When the (010) surface plane of Ag₂BaTe₂ in Pnma (thickness t = 9.2 Å) is calculated with r²SCAN, the ionization potential (IP) is 4.42 eV.

When a sheet of HfSe2 in R-3m (1 layer) is calculated with HSE06+D3, the ionization potential (IP) is 6.10 eV.

We ran r2SCAN+rVV10 on a sheet of Cu2CrS4 in I-42m (1 layer) and found that its ionization potential (IP) is 5.57 eV.

When the (101) surface plane of Co₂RbSe₂ in I4/mmm (thickness t = 7.4 Å) is calculated with HSE (remark: doubtful), the ionization potential (IP) is 3.70 eV.

We ran PBEsol+U+D3(BJ) on the (100) surface of Li5CuO4 in P-1 (6.6 Å film) and found that its ionization potential (IP) is 4.42 eV.

When a sheet of MoW₂Ta₂S₁₀ in Cm (1L) is calculated with rVV10, the ionization potential (IP) is 5.90 eV.

We ran r²SCAN on the (010) surface plane of PdNaKS₂ in Cmc2₁ (thickness t = 5.5 Å) and found that its ionization potential (IP) is 2.97 eV.

When the (100) surface plane of CdNa₂SiSe₄ in I4̄ (thickness t = 10.0 Å) is calculated with HSE, the ionization potential (IP) is 6.08 eV.

We ran r2SCAN+D3(BJ)+SOC on a sheet of ZnBi2F12 in P-1 (1 layer) and found that its ionization potential (IP) is 10.87 eV.

When the (11-20) surface of CaHfN2 in R-3m (11.4 Å film) is calculated with HSE, the ionization potential (IP) is 3.54 eV.

When the (010) surface plane of AlInS₂ in Ima2 (thickness t = 4.5 Å) is calculated with HISS, the ionization potential (IP) is 6.06 eV.

When the (010) surface plane of Zn₃CdMgTe₅ in Cm (thickness t = 4.4 Å) is calculated with GGA-PBEsol, the ionization potential (IP) is 5.47 eV.

We ran mBEEF on the (101̄0) surface plane of Na₂KCsTe₂ in P3̄m1 (thickness t = 9.3 Å) and found that its ionization potential (IP) is 4.17 eV.

When the (110) surface plane of SrGeF₆ in Fm3̄m (thickness t = 8.9 Å) is calculated with N12, the ionization potential (IP) is 7.84 eV.

We ran r2SCAN+D3(BJ)-ATM on the (11-20) surface of Ba2Ag2AsSb in P-6m2 (7.0 Å film) and found that its ionization potential (IP) is 3.73 eV.

We ran HSE on the (100) surface plane of Al₄InP₅ in I4̄ (thickness t = 8.8 Å) and found that its ionization potential (IP) is 6.05 eV.

We ran mTASK on the (100) surface plane of perovskite-type CdGeO₃ (thickness t = 10.6 Å) and found that its ionization potential (IP) is 5.67 eV.

We ran HISS+SOC on a sheet of BiNO4 in Aem2 (2 layers) and found that its ionization potential (IP) is 9.89 eV.

Experimentally, GaN (P63mc) has an ionisation energy of 7.5 eV (p-type; sum of electron affinity and band gap). When the (110) surface of rock-salt GaN in Fm-3m (13.4 Å film) is calculated with HSE12, the ionization potential (IP) is 5.43 eV.

When the (100) surface plane of MgBaPF in P4/nmm (thickness t = 8.6 Å) is calculated with vdW-DF-C09, the ionization potential (IP) is 3.40 eV.

Measurements on SnS2 (P-3m1) find an ionisation energy of 6.44 eV (single crystal, 300 K, slight surface contamination, possible band bending, XPS). We ran r2SCAN+D3(BJ) on a sheet of 1T-SnS₂ (3L) and found that its ionization potential (IP) is 7.06 eV.

When the (100) surface plane of AuLaO₃ in P2₁/m (thickness t = 3.8 Å) is calculated with HSE, the ionization potential (IP) is 5.06 eV.

We ran vdW-DF-C09 on the (101̄0) surface plane of HfBaS₃ in R3̄c (thickness t = 4.1 Å) and found that its ionization potential (IP) is 6.02 eV.

We ran rev-vdW-DF2 on the (100) surface plane of BiCa₄Te₂Br in I4/mmm (thickness t = 12.5 Å) and found that its ionization potential (IP) is 4.41 eV.